Computed values

Q: What does HSE12 give for triclinic CdHg3Mg2O6 [P1, no. 1] (remark: doubtful: it includes the strain energy of another functional's geometry)?
A: The E_mix (ref. Hg2MgO3 and Cd2MgO3, both Cmc21) is -1.202 meV atom⁻¹.